First-principles data

compound  symmetry  theory  result
TlPbTe2Cl2  P21/m  r²SCAN+rVV10  theoretical Eg 0.00 eV
NbPS  Immm  r²SCAN+rVV10  solar absorptance αs (flat surface) 55 %; plasmonic quality factor −ε1/ε2 at 633 nm 0.00; reflectivity at 633 nm 42 %
ordered Na0.2Li0.8  R-3m, #166  DFT (r2SCAN)  E_form 0.04 eV/atom
Pt2SeCl2  I-4m2, #119  hybrid DFT (HSE06)  theoretical direct gap Eg^dir 2.16 eV